At the rev-vdW-DF2 level, the CH$_3$OH adsorbate on W(110) shows a closest O(ads)–W(surf) contact of 2.24 Å, a largest C-H bond length inside the adsorbate of 1.10 Å, a length of the C–O bond in the adsorbed state of 1.45 Å and a length of the O–H bond in the adsorbed state of 0.98 Å.
According to r2SCAN+rVV10, CF$_3$COOH adsorbed on the clean m-WO$_3$(001) surface (0.92 intact molecules per nm²) has a shortest bond length between an O atom of the adsorbate and an W atom of the surface of 2.25 Å, a minimum H···O distance of the O–H···O hydrogen bonds donated by the adsorbate of 1.62 Å, a largest adsorption-induced change in C-O bond length of -0.046 Å, a largest adsorption-induced change in O-H bond length of 0.038 Å and a largest adsorption-induced change in C-F bond length of 0.016 Å.